First-principles data

Cu_{i}^0 in orthorhombic LaAuS2 (Pbcm) (32-atom cell) was studied in HSE06 (remark: doubtful), where its cell spin magnetic moment equals 0.244 Bohr magnetons and its maximum local spin moment equals 0.008 Bohr magnetons.
Within HSE06, the (001) tetragonal Sc5Sb4Te surface (I4/m) (8.7 Å film) is found to have a theoretical E_g of 0.00 eV.
Within r²SCAN, orthorhombic Mn6Co5Ga (Cmmm) is found to have a formation energy per atom of -0.22 eV atom⁻¹.
Pd_{Fe} in L12 Fe3Pt (Pm-3m) (1 in 24) was studied in PBEsol, where its a equals 3.686 Å, its ⟨d⟩ from the doped site to its 12 NNs equals 2.635 Å and its ΔV/V (per-atom volumes) equals 1.009 %.